Simulation summary

TiNbRu2 [P4/mmm], vanadium atom occupying a Nb lattice site, 1 of 8 replaced by HISS (remark: doubtful: the cells may differ in a second way, such as a distortion that only some of them made, so their differences needn't come from the stated change) → electronic DOS in a window of about ±0.4 eV centered on the Fermi energy 0.402 states/eV per atom
BaSrTl4O4 [P2/m] by rev-vdW-DF2 → average electron effective mass 0.27 m₀
Co7Si [Fm-3m], point defect Ge_Si, 1 of 4 replaced by HSE06 → electronic DOS in a window of about ±0.4 eV centered on the Fermi energy 0.258 states/eV per atom, spin polarisation near the Fermi level 4.87 %, M_tot per cell 45.6 μB, max. atomic spin moment m_s 1.742 μB
BaAl2S2Se2 [Cccm], point defect As_Se, dopant: As, 25% by r2SCAN → M_tot per cell 1 μB, max. atomic spin moment m_s 0.416 μB
LaFeO3 [Pnma], H substituting for O (5-fold site), 1 in 24 by PBEsol → unit-cell parameter a 5.402 Å, cell length b 7.515 Å, lattice parameter c 5.468 Å, average distance from the dopant site to its 2 nearest neighbors 1.793 Å, relative change in mean atomic volume -0.280 %
(11-20) VPdS2 surface [P-6m2], 7.7 Å thick by PBEsol+DMFT → maximum long-time d-shell magnetic moment in the paramagnetic phase 0.653 μB, largest instantaneous d-shell magnetic moment 1.907 μB, mass enhancement m*/m 1.397
Al3Ga2N3As2 [C2] by MS-PBEl → average electron effective mass 0.14 m₀
(110) Mg5Pd4Ni surface [P4/mmm], 8.5 Å thick by r2SCAN → mean nearest-neighbour distance 2.646 Å, z_max − z_min of the slab's atomic positions 6.776 Å, minimum atomic pair distance r_min 2.480 Å
GeSi5 [R3] by DD-r²SCANH → calculated largest energy gap near the Fermi level 0.978 eV, calculated gap between the highest occupied and lowest unoccupied levels 0.978 eV
(11-20) MgZn3Se3Te surface [P3m1], 6.2 Å thick by HISS → calculated band-gap energy 3.35 eV
CaMgTl2Al [F222] by SOGGA11 → electronic DOS in a window of about ±0.4 eV centered on the Fermi energy 0.274 states/eV per atom
Nb5W3 [P4/mmm] by MS-B86bl → calculated band-gap energy 0.00 eV